{"formula": "In2Pd6Sc", "sg": "P-62m, #189", "xc": "DFT (PBEsol)", "volume [Å³/atom]": 16.2}
{"formula": "IrCaNaH6", "sg": "I-4m2, #119", "xc": "DFT (r2SCAN)", "volume [Å³/atom]": 10.3}